DFT (LDA) gives cubic intermetallic Mn2CoSn [F-43m] an E_f of 0.10 eV/atom.
DFT (PBEsol) predicts that orthorhombic intermetallic Hf2ZrTa3Ti6 [Cmmm] has a calculated band gap of 0.00 eV.